Calculated properties

1. solid Sn(iPr-amd)2, molecular crystal, space group Pbca, 8 formula units per primitive cell: rev-vdW-DF2 average length of the Sn–N bonds 2.324 Å, closest intermolecular H···H contact 2.12 Å, shortest intermolecular C···H distance 2.79 Å, closest intermolecular C···C contact 3.40 Å, shortest intermolecular Sn···C distance 3.99 Å